First-principles data

We ran GGA-PBEsol on La3Zn2Cd4 (C2/m) and found that its average first-shell bond length around the Cd site is 3.109 Å. We ran r2SCAN meta-GGA on Zr₂Au₄Cd₃ (C2/m, #12) and found that its average first-shell bond length around the Cd site is 3.073 Å. We ran rVV10 on Cd8Te3Se5 (Cm) and found that its average first-shell bond length around the Cd site is 2.901 Å. We ran GGA-PBEsol on Cd₄Sn₄PNAs₆ (P1, #1) (remark: doubtful: the result may have an error that comes from the set-up or the analysis) and found that its average first-shell bond length around the Cd site is 2.529 Å.